Calculated properties

Compound  Space group  Functional  E_surf [J/m^2]
Ti2AlGe3(115)  Amm2, no. 38  r2SCAN+rVV10  1.65